Calculated properties

| formula | symmetry | functional | adsorption energy of the undissociated H2O molecule with the r²SCAN meta-GGA [eV] |
|---|---|---|---|
| AlCoFe2(112) surface | Immm | r²SCAN | -0.55 |